Simulation summary

Compound	Symmetry	Case	Functional	Mean outward shift of the defect site's first shell of neighbours [Å]	Largest shift of a host atom [Å]
half-Heusler YPtBi	-	neutral vacant Pt site, 24 atoms per supercell	r2SCAN meta-GGA	-0.054	0.083
KSn₂Br₅	I4/mcm	neutral vacant Br site (4-fold site), 32 atoms per supercell	DFT (PBE)	0.177	0.749
Sr₂ScVO₆	I4/m	neutral Sc-on-Sr antisite defect, 30 atoms per supercell	DFT (PBE)	-0.059	0.696
Hf₃ZrO₈	Pmm2	neutral Zr-on-Hf antisite defect (site 1 of 2), 24 atoms per supercell	DFT (PBE)	0.015	0.016
CaCrF₄	I4/mcm	neutral vacant Cr site, 24 atoms per supercell	r2SCAN meta-GGA	0.326	0.937
GaAlN₂	P3m1	neutral vacant Al site (site 1 of 3), 48 atoms per supercell	DFT (PBEsol)	0.229	0.263
SnGeHf₂O₈	Cmm2	neutral vacant O site (site 3 of 4), 24 atoms per supercell	DFT (PBE)	-0.056	0.401
rock salt HfN	Fm-3m	neutral vacant Hf site, 32 atoms per supercell	DFT-LDA	0.052	0.052
Mo₂Se₃Te	P3m1	neutral Se-on-Te antisite defect, (0001)-oriented, in-plane biaxial strain of -1.5%, supercell size 24 atoms	PBE+D3(BJ)	-0.030	0.030
Pt4GeSi	C2/m	neutral Pt-on-Ge antisite, 24-atom cell	DFT (PBEsol)	0.073	0.098
Ge₃Si	P-1	neutral vacant Si site (next to 4 Ge), 32 atoms per supercell	DFT (PBE)	-0.172	0.447
IrCo₂Ga₃	P4/mmm	neutral vacant Ir site, 24 atoms per supercell	DFT (PBEsol)	-0.034	0.070
HCdOCl	P6₃mc	neutral vacant Cd site, 32 atoms per supercell	DFT (PBEsol)	0.299	0.429
InAlPSb	P3m1	neutral P-on-Al antisite defect, 36 atoms per supercell	r2SCAN meta-GGA	0.010	0.052
O3-NaScO₂	R-3m	neutral vacant Sc site, 28 atoms per supercell	DFT (PBEsol)	0.220	0.224
Ti₂TaN₃	P-3m1	neutral vacant Ta site, 48 atoms per supercell	DFT (PBEsol)	0.014	0.113